Relaxed structures from a DFT study of S on C's site at the C core of the basal 90° Shockley partial in SiC (P63mc)

They can include metastable forms and reference structures, such as a clean host or a free molecule. Learned potentials proposed many of the starting structures, and made any amorphous part.

The defect in the dipole's cell (C447SSi448, charge -2), relaxed in r2SCAN:
896
Lattice="19.5304 -20.1947 -1.4829 17.7455 20.1947 1.5496 0 0 12.3107" pbc="T T T"
C 19.075 -17.971 0.009
Si 20.875 -17.344 0.026
C 15.681 -15.425 0.003
C 20.968 -15.449 0.031
Si 17.455 -14.802 0.016
Si 22.765 -14.825 0.043
C 17.496 -12.909 0.027
C 22.808 -12.918 0.048
Si 15.735 -12.276 0.02
Si 21.038 -12.287 0.04
C 10.431 -10.409 0.018
C 15.739 -10.4 0.027
C 21.052 -10.392 0.045
Si 13.966 -9.778 0.023
Si 19.274 -9.761 0.039
C 8.653 -7.939 0.016
C 13.952 -7.907 0.028
C 19.258 -7.867 0.045
Si 10.427 -7.339 0.023
Si 15.706 -7.261 0.035
C 10.426 -5.495 0.027
C 15.667 -5.383 0.042
C 31.805 -5.324 0.037
Si 6.931 -4.845 0.021
Si 12.168 -4.823 0.032
Si 28.179 -4.582 0.038
C 6.987 -2.974 0.016
C 12.137 -2.963 0.034
C 33.717 -2.817 0.019
C 28.169 -2.606 0.004
Si 10.379 -2.381 0.037
Si 5.295 -2.245 -0.001
Si 31.954 -2.154 -0.006
C 10.305 -0.572 0.024
C 5.439 -0.343 -0.015
Si 13.516 0.262 0.049
Si 26.387 -12.322 0.058
C 26.399 -10.4 0.058
Si 24.621 -9.752 0.056
C 24.619 -7.834 0.062
C 29.97 -7.833 0.053
Si 21.029 -7.233 0.055
Si 26.401 -7.184 0.066
C 20.982 -5.342 0.067
C 26.387 -5.261 0.077
Si 17.411 -4.731 0.054
Si 22.749 -4.696 0.081
C 17.316 -2.841 0.064
C 22.64 -2.801 0.107
Si 15.521 -2.223 0.052
Si 20.816 -2.188 0.089
Si 26.232 -2.078 0.126
C 15.341 -0.338 0.054
C 20.608 -0.304 0.104
Si 18.804 0.321 0.076
Si 7.214 0.294 0.18
Si 24.059 0.371 0.178
C 25.85 -0.221 0.292
C 29.609 -0.197 1.31
Si 31.395 0.385 1.44
Si 18.225 -17.333 1.545
Si 14.828 -14.775 1.542
C 4.406 -2.873 1.536
C 30.988 -2.764 1.544
Si 2.68 -2.213 1.525
Si 29.203 -2.055 1.506
C 2.833 -0.317 1.513
C 34.844 -0.295 1.521
Si 4.641 0.295 1.546
C 4.892 2.192 1.529
C 31.574 2.274 1.512
Si 33.347 2.882 1.535
Si 28.164 3.025 1.528
C 6.801 4.692 1.544
C 28.178 4.872 1.543
Si 29.946 5.455 1.545
C 8.633 7.21 1.546
C 12.205 9.769 1.545
Si 10.428 10.427 1.542
C 15.795 12.305 1.539
Si 17.58 12.929 1.543
Si 12.238 12.966 1.533
C 17.632 14.821 1.534
Si 14.089 15.479 1.521
Si 19.423 15.452 1.541
C 19.522 17.347 1.533
Si 17.782 17.993 1.518
C 23.639 -15.464 1.583
C 18.316 -15.441 1.556
Si 20.1 -14.811 1.568
C 14.855 -12.894 1.556
C 20.146 -12.912 1.576
C 25.481 -12.94 1.596
Si 13.091 -12.268 1.552
Si 18.38 -12.283 1.569
Si 23.708 -12.295 1.589
C 13.089 -10.405 1.56
C 18.39 -10.396 1.575
C 23.725 -10.389 1.592
Si 11.315 -9.796 1.558
Si 16.616 -9.766 1.569
Si 21.943 -9.756 1.587
Si 27.292 -9.755 1.598
C 11.308 -7.938 1.561
C 16.598 -7.88 1.574
C 21.933 -7.853 1.594
C 27.296 -7.824 1.602
Si 7.774 -7.33 1.555
Si 13.065 -7.297 1.567
Si 18.36 -7.245 1.584
Si 23.711 -7.213 1.602
Si 29.079 -7.179 1.591
C 7.786 -5.479 1.554
C 13.042 -5.436 1.573
C 18.314 -5.36 1.593
C 23.674 -5.314 1.616
C 29.09 -5.242 1.579
Si 9.55 -4.873 1.562
Si 14.772 -4.755 1.581
Si 20.069 -4.716 1.607
Si 30.919 -4.666 1.572
Si 25.452 -4.649 1.625
C 9.563 -3.04 1.561
C 14.697 -2.869 1.587
C 19.963 -2.824 1.623
Si 7.87 -2.329 1.558
Si 12.91 -2.263 1.578
Si 18.156 -2.204 1.607
Si 34.648 -2.189 1.555
C 7.953 -0.518 1.555
C 12.709 -0.383 1.58
C 17.973 -0.318 1.611
Si 10.795 0.172 1.575
Si 16.161 0.303 1.595
Si 36.641 0.331 1.552
C 10.522 2.08 1.558
C 15.962 2.199 1.584
C 21.262 2.231 1.618
C 26.43 2.393 1.633
Si 6.746 2.789 1.56
Si 12.314 2.75 1.567
Si 17.715 2.835 1.595
Si 22.994 2.881 1.629
C 12.244 4.663 1.561
C 17.626 4.727 1.584
C 22.928 4.765 1.601
Si 8.624 5.268 1.55
Si 14.024 5.321 1.569
Si 19.386 5.367 1.59
Si 24.668 5.439 1.592
C 13.994 7.233 1.561
C 19.345 7.26 1.577
C 24.647 7.308 1.577
C 29.954 7.322 1.56
Si 12.202 7.849 1.554
Si 17.561 7.878 1.569
Si 22.873 7.903 1.579
Si 28.181 7.93 1.561
C 17.551 9.77 1.558
C 22.86 9.774 1.569
Si 15.775 10.402 1.55
Si 21.091 10.403 1.563
Si 26.401 10.394 1.569
C 21.099 12.287 1.553
Si 22.872 12.897 1.559
C 22.901 14.77 1.553
C 25.362 -2.748 1.66
Si 23.502 -2.158 1.652
C 23.238 -0.279 1.702
Si 21.44 0.339 1.65
Si 26.626 0.548 1.874
Si 28.825 0.551 2.812
C 32.215 -0.266 2.995
C 2.204 2.215 3.05
C 29.003 2.397 3.047
C 19.075 -17.97 3.086
Si 20.875 -17.344 3.102
C 15.681 -15.425 3.081
C 20.967 -15.448 3.108
Si 17.455 -14.802 3.094
Si 22.764 -14.824 3.119
C 17.496 -12.909 3.104
C 22.808 -12.918 3.125
Si 15.735 -12.276 3.098
Si 21.038 -12.286 3.118
Si 26.388 -12.32 3.135
C 10.431 -10.409 3.096
C 15.738 -10.399 3.105
C 21.052 -10.391 3.123
C 26.399 -10.399 3.136
Si 13.966 -9.778 3.101
Si 19.274 -9.761 3.116
Si 24.621 -9.751 3.133
C 8.653 -7.94 3.094
C 13.952 -7.906 3.105
C 19.258 -7.867 3.123
C 24.619 -7.834 3.14
C 29.97 -7.833 3.131
Si 10.425 -7.333 3.098
Si 15.705 -7.26 3.113
Si 21.029 -7.233 3.133
Si 26.401 -7.183 3.143
C 10.42 -5.489 3.099
C 15.666 -5.382 3.12
C 20.983 -5.342 3.145
C 31.805 -5.324 3.115
Si 6.936 -4.824 3.091
Si 12.159 -4.814 3.108
Si 17.41 -4.73 3.132
Si 28.179 -4.582 3.115
C 6.996 -2.971 3.084
C 12.123 -2.953 3.111
C 17.315 -2.841 3.142
C 33.717 -2.817 3.096
C 28.169 -2.606 3.082
Si 10.356 -2.366 3.107
Si 5.311 -2.237 3.078
Si 15.518 -2.221 3.128
Si 31.953 -2.154 3.072
C 10.237 -0.556 3.113
C 5.473 -0.346 3.068
C 15.336 -0.337 3.129
Si 7.382 0.208 3.09
Si 2.006 0.321 3.051
Si 13.503 0.262 3.119
Si 34.009 0.347 3.051
C 7.65 2.118 3.079
C 13.269 2.164 3.109
C 18.624 2.215 3.139
C 34.186 2.238 3.074
Si 9.545 2.648 3.094
Si 4.026 2.829 3.067
Si 15.033 2.809 3.119
Si 30.76 2.945 3.057
C 9.524 4.61 3.09
C 14.946 4.707 3.111
C 20.286 4.741 3.134
C 25.549 4.837 3.133
C 30.808 4.818 3.081
Si 5.919 5.337 3.08
Si 11.318 5.276 3.098
Si 16.715 5.35 3.119
Si 22.037 5.387 3.136
Si 27.302 5.473 3.092
C 11.31 7.209 3.092
C 16.676 7.25 3.108
C 22.002 7.273 3.12
C 27.297 7.333 3.099
Si 9.529 7.851 3.086
Si 14.885 7.865 3.1
Si 20.224 7.887 3.115
Si 25.523 7.923 3.113
C 9.536 9.78 3.081
C 14.882 9.767 3.09
C 20.209 9.77 3.103
C 25.514 9.782 3.109
Si 13.103 10.406 3.083
Si 18.438 10.404 3.096
Si 23.742 10.399 3.107
C 13.122 12.321 3.074
C 18.454 12.298 3.085
C 23.743 12.27 3.099
Si 14.914 12.938 3.075
Si 20.232 12.922 3.09
C 14.964 14.835 3.064
C 20.278 14.808 3.083
Si 22.062 15.431 3.093
Si 16.766 15.461 3.069
C 16.869 17.358 3.057
C 26.387 -5.261 3.154
Si 22.749 -4.695 3.159
C 22.641 -2.801 3.184
Si 20.816 -2.188 3.167
Si 26.232 -2.078 3.203
C 20.609 -0.304 3.182
Si 18.805 0.321 3.154
C 23.873 2.262 3.176
Si 20.369 2.853 3.151
Si 25.572 2.976 3.168
Si 24.059 0.371 3.256
C 25.85 -0.221 3.369
C 29.609 -0.197 4.388
Si 31.395 0.385 4.518
Si 18.225 -17.333 4.623
C 18.316 -15.441 4.633
Si 14.828 -14.775 4.62
Si 20.1 -14.811 4.646
C 14.855 -12.894 4.634
Si 13.09 -12.267 4.629
Si 18.38 -12.283 4.646
C 13.089 -10.404 4.637
Si 11.315 -9.794 4.635
Si 16.616 -9.766 4.646
C 11.307 -7.935 4.637
Si 7.773 -7.327 4.631
Si 13.064 -7.295 4.643
C 7.785 -5.479 4.628
C 13.039 -5.433 4.647
Si 9.55 -4.873 4.636
C 9.564 -3.045 4.639
C 4.406 -2.874 4.612
C 30.988 -2.764 4.621
Si 7.87 -2.337 4.623
Si 2.684 -2.211 4.6
Si 34.648 -2.189 4.633
Si 29.203 -2.055 4.584
C 7.972 -0.523 4.611
C 2.841 -0.316 4.588
C 34.843 -0.295 4.598
Si 10.798 0.177 4.643
Si 4.667 0.292 4.601
Si 36.641 0.331 4.629
C 10.525 2.085 4.634
C 4.898 2.191 4.602
C 31.574 2.274 4.59
Si 6.758 2.763 4.613
Si 12.314 2.753 4.644
Si 33.347 2.882 4.612
Si 28.164 3.025 4.606
C 6.804 4.682 4.615
C 12.245 4.665 4.639
C 28.178 4.872 4.621
Si 8.624 5.267 4.625
Si 14.024 5.321 4.646
Si 29.946 5.455 4.623
C 8.633 7.211 4.624
C 13.995 7.234 4.639
C 29.954 7.322 4.638
Si 12.203 7.85 4.631
Si 17.561 7.878 4.647
Si 28.181 7.93 4.639
C 12.205 9.769 4.623
C 17.551 9.77 4.636
C 22.86 9.774 4.647
Si 10.428 10.427 4.619
Si 15.775 10.402 4.628
Si 21.091 10.403 4.641
Si 26.401 10.395 4.647
C 15.795 12.305 4.617
C 21.1 12.288 4.631
Si 17.58 12.929 4.621
Si 22.874 12.901 4.637
Si 12.238 12.966 4.61
C 17.631 14.821 4.611
C 22.905 14.772 4.631
Si 14.089 15.479 4.599
Si 19.423 15.452 4.619
C 19.523 17.346 4.611
Si 17.783 17.993 4.596
C 17.948 19.889 4.578
C 23.639 -15.464 4.659
C 20.146 -12.912 4.654
C 25.481 -12.94 4.671
Si 23.708 -12.295 4.666
C 18.39 -10.396 4.652
C 23.725 -10.389 4.67
Si 21.943 -9.756 4.664
Si 27.292 -9.755 4.676
C 16.598 -7.88 4.651
C 21.933 -7.853 4.671
C 27.296 -7.824 4.68
Si 18.36 -7.245 4.661
Si 23.711 -7.213 4.68
Si 29.079 -7.179 4.669
C 18.314 -5.36 4.67
C 23.674 -5.314 4.694
C 29.09 -5.242 4.657
Si 14.77 -4.753 4.657
Si 20.069 -4.716 4.684
Si 30.919 -4.666 4.65
Si 25.452 -4.649 4.703
C 14.693 -2.868 4.663
C 19.963 -2.824 4.7
C 25.362 -2.748 4.738
Si 12.905 -2.26 4.652
Si 18.156 -2.203 4.683
Si 23.502 -2.158 4.729
C 12.705 -0.381 4.653
C 17.971 -0.318 4.688
Si 16.159 0.304 4.67
Si 21.44 0.339 4.728
C 15.962 2.2 4.661
C 21.262 2.231 4.696
C 26.43 2.393 4.71
Si 17.715 2.836 4.672
Si 22.994 2.881 4.707
C 17.626 4.727 4.662
C 22.928 4.765 4.679
Si 19.386 5.367 4.668
Si 24.668 5.439 4.67
C 19.345 7.26 4.655
C 24.647 7.308 4.655
Si 22.873 7.903 4.656
C 23.238 -0.279 4.779
Si 26.626 0.548 4.952
Si 28.825 0.55 5.89
Si 5.312 -2.237 6.147
Si 31.953 -2.154 6.149
C 5.474 -0.346 6.137
C 32.215 -0.266 6.072
Si 7.383 0.208 6.133
Si 2.006 0.321 6.12
Si 34.009 0.347 6.129
C 2.204 2.215 6.125
C 29.003 2.397 6.125
Si 4.026 2.829 6.133
Si 30.76 2.945 6.134
Si 5.919 5.337 6.147
C 14.964 14.835 6.141
Si 16.766 15.461 6.147
C 16.869 17.358 6.135
C 19.075 -17.971 6.163
Si 20.875 -17.344 6.178
C 15.681 -15.425 6.158
C 20.968 -15.448 6.186
Si 17.455 -14.802 6.171
Si 22.765 -14.825 6.196
C 17.496 -12.909 6.182
C 22.808 -12.918 6.202
Si 15.735 -12.276 6.175
Si 21.038 -12.287 6.195
Si 26.387 -12.322 6.212
C 10.431 -10.409 6.173
C 15.738 -10.399 6.182
C 21.052 -10.392 6.2
C 26.399 -10.4 6.213
Si 13.966 -9.778 6.177
Si 19.274 -9.761 6.194
Si 24.621 -9.752 6.211
C 8.653 -7.94 6.171
C 13.952 -7.906 6.181
C 19.258 -7.867 6.2
C 24.619 -7.834 6.218
C 29.97 -7.833 6.208
Si 10.425 -7.333 6.175
Si 15.706 -7.26 6.189
Si 21.029 -7.233 6.21
Si 26.401 -7.184 6.221
C 10.421 -5.489 6.177
C 15.666 -5.382 6.196
C 20.983 -5.342 6.222
C 26.387 -5.261 6.232
C 31.805 -5.324 6.192
Si 6.937 -4.824 6.161
Si 12.159 -4.815 6.184
Si 17.41 -4.73 6.208
Si 22.749 -4.696 6.236
Si 28.179 -4.582 6.193
C 6.997 -2.97 6.162
C 12.123 -2.953 6.189
C 17.315 -2.841 6.218
C 33.717 -2.817 6.174
C 28.169 -2.606 6.16
Si 10.357 -2.368 6.174
Si 15.518 -2.221 6.203
Si 20.816 -2.188 6.244
C 10.243 -0.557 6.176
C 15.336 -0.337 6.205
Si 13.504 0.263 6.19
Si 18.805 0.321 6.23
C 7.65 2.118 6.152
C 13.269 2.164 6.186
C 18.624 2.215 6.216
C 34.186 2.238 6.152
Si 9.545 2.648 6.166
Si 15.033 2.809 6.196
Si 20.369 2.853 6.229
Si 25.572 2.976 6.246
C 9.524 4.61 6.167
C 14.946 4.707 6.189
C 20.286 4.741 6.211
C 25.549 4.837 6.21
C 30.808 4.818 6.159
Si 11.318 5.276 6.174
Si 16.715 5.35 6.196
Si 22.037 5.387 6.214
Si 27.302 5.473 6.169
C 11.31 7.209 6.17
C 16.676 7.25 6.186
C 22.002 7.273 6.197
C 27.297 7.332 6.177
Si 9.529 7.851 6.163
Si 14.885 7.865 6.178
Si 20.224 7.887 6.192
Si 25.523 7.923 6.19
C 9.536 9.78 6.159
C 14.882 9.767 6.168
C 20.21 9.771 6.181
C 25.514 9.782 6.187
Si 13.103 10.406 6.161
Si 18.438 10.404 6.174
Si 23.742 10.399 6.184
C 13.122 12.321 6.151
C 18.454 12.298 6.162
C 23.743 12.27 6.177
Si 14.914 12.938 6.153
Si 20.232 12.923 6.167
C 20.279 14.807 6.16
Si 22.063 15.433 6.167
C 22.641 -2.801 6.262
Si 26.232 -2.078 6.281
C 20.609 -0.304 6.259
Si 24.059 0.371 6.334
C 23.873 2.262 6.253
C 25.85 -0.221 6.447
C 29.609 -0.197 7.466
Si 31.395 0.385 7.596
Si 18.226 -17.333 7.7
C 23.639 -15.464 7.736
C 18.316 -15.441 7.711
Si 14.828 -14.775 7.698
Si 20.1 -14.812 7.723
C 14.855 -12.894 7.711
C 20.146 -12.913 7.732
C 25.481 -12.943 7.75
Si 13.091 -12.268 7.707
Si 18.381 -12.283 7.724
Si 23.709 -12.296 7.744
C 13.089 -10.405 7.714
C 18.39 -10.396 7.73
C 23.725 -10.39 7.747
Si 11.315 -9.796 7.712
Si 16.616 -9.766 7.724
Si 21.944 -9.757 7.742
C 11.308 -7.938 7.713
C 16.598 -7.88 7.729
C 21.934 -7.853 7.749
Si 7.774 -7.33 7.707
Si 13.065 -7.298 7.719
Si 18.36 -7.245 7.738
Si 29.078 -7.179 7.746
C 7.786 -5.479 7.703
C 13.042 -5.437 7.722
C 18.314 -5.36 7.747
C 29.09 -5.242 7.735
Si 9.551 -4.873 7.711
Si 14.773 -4.755 7.733
Si 30.918 -4.666 7.728
C 9.564 -3.04 7.716
C 4.406 -2.873 7.688
C 14.697 -2.869 7.74
C 30.988 -2.764 7.699
Si 7.871 -2.328 7.689
Si 12.911 -2.263 7.726
Si 2.68 -2.213 7.675
Si 34.648 -2.189 7.71
Si 29.203 -2.055 7.662
C 7.959 -0.517 7.667
C 12.711 -0.383 7.727
C 2.834 -0.317 7.663
C 34.844 -0.295 7.676
Si 10.798 0.173 7.711
Si 4.643 0.295 7.656
Si 16.162 0.303 7.744
Si 36.641 0.331 7.705
C 10.522 2.08 7.71
C 4.892 2.192 7.676
C 15.962 2.199 7.739
C 31.574 2.274 7.668
Si 6.746 2.79 7.666
Si 12.315 2.751 7.72
Si 17.715 2.835 7.75
Si 33.347 2.882 7.69
Si 28.164 3.025 7.684
C 6.801 4.692 7.687
C 12.244 4.663 7.717
C 17.626 4.727 7.739
C 28.178 4.872 7.699
Si 8.624 5.268 7.7
Si 14.024 5.321 7.724
Si 19.386 5.367 7.746
Si 24.668 5.439 7.748
Si 29.946 5.455 7.701
C 8.633 7.21 7.701
C 13.994 7.233 7.717
C 19.345 7.26 7.732
C 24.647 7.308 7.732
C 29.954 7.322 7.716
Si 12.202 7.849 7.709
Si 17.561 7.878 7.725
Si 22.873 7.903 7.734
Si 28.181 7.93 7.716
C 12.205 9.769 7.701
C 17.551 9.77 7.713
C 22.86 9.774 7.724
Si 10.428 10.427 7.697
Si 15.775 10.402 7.706
Si 21.091 10.403 7.719
Si 26.401 10.395 7.724
C 15.795 12.305 7.694
C 21.1 12.288 7.709
Si 17.58 12.929 7.698
Si 22.874 12.901 7.713
Si 12.238 12.966 7.688
C 17.632 14.821 7.689
C 22.905 14.772 7.708
Si 14.089 15.479 7.676
Si 19.423 15.452 7.695
C 19.523 17.346 7.687
Si 17.783 17.993 7.673
C 17.949 19.889 7.654
Si 27.292 -9.755 7.754
C 27.296 -7.824 7.757
Si 23.711 -7.213 7.758
C 23.674 -5.314 7.772
Si 20.069 -4.716 7.762
Si 25.452 -4.649 7.78
C 19.963 -2.824 7.778
C 25.362 -2.748 7.815
Si 18.156 -2.204 7.76
Si 23.502 -2.158 7.807
C 17.973 -0.318 7.765
Si 21.44 0.339 7.806
C 21.262 2.231 7.774
C 26.43 2.393 7.788
Si 22.994 2.88 7.785
C 22.928 4.765 7.757
C 23.237 -0.279 7.857
Si 26.626 0.548 8.03
Si 7.217 0.295 9.041
Si 28.825 0.551 8.968
C 32.215 -0.266 9.15
C 19.076 -17.971 9.241
C 15.681 -15.425 9.236
Si 17.455 -14.802 9.249
C 8.653 -7.939 9.249
Si 10.427 -7.339 9.25
C 10.427 -5.495 9.249
Si 6.931 -4.845 9.231
C 6.988 -2.972 9.23
C 28.169 -2.606 9.237
Si 10.381 -2.385 9.244
Si 5.295 -2.244 9.225
Si 31.954 -2.154 9.227
C 5.44 -0.342 9.22
Si 2.004 0.322 9.199
Si 34.01 0.347 9.207
C 7.62 2.138 9.217
C 2.203 2.215 9.203
C 34.186 2.238 9.23
C 29.003 2.397 9.203
Si 9.55 2.644 9.24
Si 4.023 2.831 9.212
Si 30.76 2.945 9.212
C 9.52 4.603 9.245
C 30.808 4.818 9.236
Si 5.919 5.334 9.228
Si 27.302 5.473 9.247
C 11.308 7.207 9.247
Si 9.528 7.85 9.241
C 9.536 9.78 9.237
C 14.882 9.767 9.245
Si 13.103 10.406 9.239
C 13.122 12.321 9.229
C 18.454 12.298 9.24
Si 14.914 12.938 9.23
Si 20.232 12.922 9.244
C 14.964 14.835 9.219
C 20.278 14.808 9.237
Si 22.062 15.431 9.241
Si 16.766 15.461 9.224
C 16.869 17.358 9.212
Si 20.876 -17.345 9.257
C 20.968 -15.449 9.264
Si 22.765 -14.825 9.275
C 17.496 -12.909 9.26
C 22.808 -12.919 9.28
Si 15.735 -12.276 9.253
Si 21.038 -12.287 9.273
Si 26.387 -12.323 9.29
C 10.431 -10.409 9.25
C 15.739 -10.4 9.26
C 21.053 -10.392 9.278
C 26.399 -10.401 9.291
Si 13.966 -9.778 9.255
Si 19.274 -9.762 9.272
Si 24.621 -9.752 9.289
C 13.952 -7.907 9.259
C 19.258 -7.867 9.278
C 24.619 -7.834 9.295
C 29.97 -7.833 9.286
Si 15.706 -7.261 9.267
Si 21.029 -7.233 9.288
Si 26.401 -7.184 9.299
C 15.667 -5.383 9.273
C 20.982 -5.343 9.3
C 26.387 -5.261 9.31
C 31.805 -5.324 9.27
Si 12.169 -4.824 9.261
Si 17.411 -4.731 9.286
Si 22.749 -4.696 9.314
Si 28.179 -4.582 9.271
C 12.139 -2.964 9.266
C 17.316 -2.841 9.296
C 22.64 -2.802 9.34
C 33.717 -2.817 9.252
Si 15.522 -2.223 9.28
Si 20.816 -2.188 9.322
C 10.316 -0.575 9.263
C 15.342 -0.338 9.281
C 20.608 -0.304 9.337
Si 13.517 0.262 9.261
Si 18.804 0.321 9.308
C 13.27 2.162 9.264
C 18.624 2.215 9.294
C 23.873 2.262 9.331
Si 15.034 2.809 9.273
Si 20.369 2.853 9.306
Si 25.572 2.976 9.324
C 14.946 4.707 9.267
C 20.286 4.74 9.289
C 25.549 4.837 9.288
Si 11.317 5.274 9.252
Si 16.716 5.35 9.274
Si 22.037 5.387 9.291
C 16.676 7.25 9.264
C 22.001 7.273 9.275
C 27.297 7.333 9.254
Si 14.885 7.865 9.255
Si 20.224 7.887 9.27
Si 25.523 7.923 9.268
C 20.209 9.77 9.259
C 25.514 9.782 9.264
Si 18.438 10.404 9.251
Si 23.742 10.399 9.262
C 23.743 12.27 9.254
Si 26.232 -2.078 9.359
Si 24.058 0.37 9.411
C 25.85 -0.221 9.525
C 29.609 -0.197 10.543
Si 29.203 -2.055 10.74
C 2.833 -0.316 10.743
Si 31.396 0.385 10.673
C 31.574 2.274 10.745
C 17.948 19.889 10.732
Si 18.226 -17.333 10.778
C 23.639 -15.464 10.816
C 18.316 -15.441 10.789
Si 14.828 -14.775 10.775
Si 20.1 -14.812 10.802
C 14.855 -12.894 10.789
C 20.146 -12.913 10.809
C 25.481 -12.943 10.828
Si 13.091 -12.268 10.785
Si 18.381 -12.283 10.802
Si 23.709 -12.296 10.822
C 13.089 -10.405 10.792
C 18.39 -10.396 10.808
C 23.725 -10.39 10.825
Si 11.315 -9.796 10.79
Si 16.616 -9.766 10.801
Si 21.944 -9.757 10.82
Si 27.292 -9.755 10.831
C 11.307 -7.937 10.792
C 16.598 -7.88 10.807
C 21.933 -7.853 10.827
C 27.296 -7.824 10.835
Si 7.774 -7.331 10.786
Si 13.066 -7.299 10.798
Si 18.36 -7.245 10.816
Si 23.711 -7.213 10.835
Si 29.078 -7.179 10.824
C 7.787 -5.474 10.783
C 13.044 -5.439 10.803
C 18.314 -5.36 10.826
C 23.674 -5.314 10.849
C 29.09 -5.242 10.812
Si 9.57 -4.902 10.792
Si 14.775 -4.758 10.812
Si 20.069 -4.716 10.84
Si 30.919 -4.666 10.805
C 9.591 -3.067 10.794
C 4.404 -2.87 10.767
C 14.703 -2.872 10.819
C 30.988 -2.764 10.777
Si 7.866 -2.548 10.78
Si 12.92 -2.273 10.808
Si 2.676 -2.212 10.755
Si 18.156 -2.204 10.839
Si 34.648 -2.189 10.788
S 8.217 -0.411 10.768
C 12.746 -0.388 10.809
C 17.972 -0.319 10.843
C 34.844 -0.295 10.754
Si 10.893 0.171 10.801
Si 4.635 0.306 10.756
Si 16.16 0.303 10.825
Si 36.641 0.331 10.784
C 10.525 2.072 10.79
C 4.886 2.194 10.757
C 15.961 2.199 10.817
Si 6.734 2.775 10.768
Si 12.318 2.755 10.799
Si 17.715 2.835 10.828
Si 33.347 2.882 10.768
Si 28.164 3.025 10.761
C 6.801 4.682 10.771
C 12.244 4.664 10.794
C 17.626 4.726 10.817
C 22.928 4.765 10.834
C 28.178 4.872 10.776
Si 8.623 5.264 10.781
Si 14.025 5.321 10.802
Si 19.386 5.367 10.823
Si 24.668 5.439 10.825
Si 29.946 5.455 10.778
C 8.632 7.208 10.779
C 13.994 7.233 10.794
C 19.345 7.26 10.81
C 24.647 7.308 10.81
C 29.954 7.322 10.793
Si 12.202 7.848 10.786
Si 17.561 7.878 10.802
Si 22.873 7.903 10.812
Si 28.181 7.93 10.794
C 12.205 9.768 10.779
C 17.551 9.77 10.791
C 22.86 9.774 10.802
Si 10.428 10.427 10.775
Si 15.775 10.402 10.783
Si 21.091 10.403 10.796
Si 26.401 10.394 10.802
C 15.795 12.305 10.772
C 21.099 12.287 10.786
Si 17.58 12.929 10.776
Si 22.872 12.897 10.79
Si 12.238 12.966 10.766
C 17.632 14.821 10.767
C 22.902 14.77 10.785
Si 14.089 15.479 10.754
Si 19.423 15.452 10.773
C 19.522 17.347 10.765
Si 17.782 17.993 10.75
Si 25.451 -4.649 10.858
C 19.963 -2.824 10.856
C 25.362 -2.748 10.893
Si 23.502 -2.158 10.885
C 23.237 -0.279 10.935
Si 21.44 0.339 10.883
C 21.262 2.231 10.851
C 26.43 2.393 10.866
Si 22.994 2.881 10.862
Si 26.626 0.548 11.108
Si 28.825 0.551 12.046
C 32.215 -0.266 12.228
Si 2.004 0.322 12.282
Si 34.01 0.347 12.284
C 7.619 2.138 12.325
C 2.203 2.215 12.283
C 13.269 2.162 12.342
C 34.186 2.238 12.307
C 29.003 2.397 12.28
Si 9.549 2.643 12.331
Si 4.023 2.831 12.299
Si 30.76 2.945 12.29
C 9.52 4.603 12.322
C 14.946 4.707 12.344
C 30.808 4.818 12.314
Si 5.919 5.334 12.31
Si 11.317 5.274 12.331
Si 27.302 5.473 12.325
C 11.308 7.207 12.325
C 16.676 7.25 12.342
C 27.297 7.333 12.332
Si 9.528 7.85 12.318
Si 14.885 7.865 12.333
Si 20.224 7.887 12.348
Si 25.523 7.923 12.346
C 9.536 9.78 12.314
C 14.882 9.767 12.323
C 20.209 9.77 12.336
C 25.514 9.782 12.342
Si 13.103 10.406 12.316
Si 18.438 10.403 12.329
Si 23.742 10.398 12.34
C 13.122 12.321 12.307
C 18.454 12.299 12.318
C 23.743 12.271 12.332
Si 14.914 12.938 12.308
Si 20.232 12.922 12.323
C 14.964 14.835 12.297
C 20.278 14.808 12.315
Si 22.061 15.43 12.322
Si 16.766 15.461 12.302
C 16.869 17.358 12.29
C 18.624 2.215 12.372
C 23.873 2.262 12.409
Si 15.034 2.809 12.352
Si 20.369 2.853 12.384
Si 25.572 2.976 12.401
C 20.286 4.741 12.367
C 25.549 4.837 12.366
Si 16.716 5.349 12.352
Si 22.037 5.387 12.369
C 22.001 7.273 12.353
C 17.948 19.889 13.811
